According to RPBE, Mo solute at the Σ3 (111)[1-10] STGB in fcc Cu (one solute atom per 0.66 nm²) (remark: the same calculation in r2SCAN missed its lab check) has a solute segregation energy to the lowest-energy site from a substitutional site in bulk Cu (negative if bound) of -0.03 eV.